* ThCr2Si2-type SrPd2Sb2, crystal structure from r2SCAN: LAK + Boltzmann transport with a constant mean free path (remark: not checked against measurements) three-axis average of the transverse orbital MR at a field-mean free path product of 100 T nm 0.71 %, three-axis average of the transverse orbital MR at a field-mean free path product of 1000 T nm 23 %, three-axis-averaged longitudinal orbital magnetoresistance at Bλ = 100 T·nm 0.22 %, three-axis-averaged longitudinal orbital magnetoresistance at Bλ = 1000 T·nm 8.5 %
* reaction SiCl3N(CH3)2* → SiCl2N(CH3)2* + Cl* on Si-terminated ZrSi2(021) (axes c < a < b): harmonic transition-state theory on RPBE//rev-vdW-DF2 (remark: the reactant is unbound in this method, so this means little) lg(k_fwd/s⁻¹) at 200 °C 3.3, lg(k_fwd/s⁻¹) at 300 °C 4.9, lg(k_fwd/s⁻¹) at 400 °C 6.0
* polar orthorhombic (Pca2_1) Hf0.5Zr0.5O2, Ca on 3.12% of cation sites, compensating O vacancies on 1.56% of O sites, uncompensated O vacancies on 3.12% of O sites, cell and ions relaxed to zero stress, single Zr16Hf15CaO61 SQS cell, single-domain state, 1 along the long axis, 3 along P measured from the fluorite phase: HSE06 (remark: not checked against measurements) second-order elastic constant C11 358 GPa, second-order elastic constant C22 395 GPa, second-order elastic constant C33 391 GPa, second-order elastic constant C23 130 GPa, second-order elastic constant C13 108 GPa, second-order elastic constant C12 138 GPa
* amorphous In-Ga-Zn-O (In:Ga:Zn = 2:3:1), H atom (neighbours Ga at 1.78 Å (which has 5 O), In at 1.99 Å (5 O); nearest O at 2.46 and 2.48 Å) at interstitial H (charge -1; as H on metal; nearest metals Ga at 1.8 Å, In at 2.0 Å, Ga at 2.8 Å, Ga at 3.0 Å and Ga at 3.2 Å): HSE06 on r2SCAN geometries (remark: such values missed their lab check, which had only other elements; a learned potential made the glass; usually not the lowest form at this charge) quadrupolar coupling C_Q(²H) 0.033 MHz, quadrupolar asymmetry 0.70
* the intermediate in the aqueous cleavage of the Si-O bond of Si(OH)2F-OSiH3 (a cluster model of SiO2) by OH⁻, no further explicit waters, etchant at 1 mol/L, associative path; at this point: adduct: ωB97M-V/SMD//B3LYP-D4 Wiberg bond order between the central Si and the leaving O 0.54, IAO partial charge of the central Si 1.90 e, IAO-derived partial atomic charge on the O being displaced -1.06 e
* CH3CH(CH3)CH3 adspecies on the Al termination of RuAl(100): detailed balance with unit sticking on rev-vdW-DF2 (remark: this method missed its lab check on binding energies) log10 k_des (s⁻¹) at 200 °C 11.6, log10 k_des (s⁻¹) at 300 °C 12.1, log10 k_des (s⁻¹) at 400 °C 12.4
* RhAl (rhodium aluminide) in Pm-3m, antisite mixing between the sublattices, LRO parameter 0.51, ordered = 1, random = 0, no phonons, orientation-averaged: PBEsol + Kubo-Greenwood (remark: not checked against measurements; the lattice partly rebuilt itself on relaxing; a cell changed shape, which a film might not allow; not fully relaxed) electrical resistivity in the T → 0 limit 165 uOhm cm
* (111) face of bare gold, ordered monolayer of the thiol C2H6S (R-SH → RS* + ½ H2, R = ethyl), 2-molecule cell, 3.92 molecules/nm²: r2SCAN+rVV10 on rev-vdW-DF2 geometries (remark: this kind of calculation missed its lab check; without the metal adatoms that real thiolates bind; such changes were mostly too negative; without the herringbone reconstruction) work-function modification Δϕ due to the coating -1.32 eV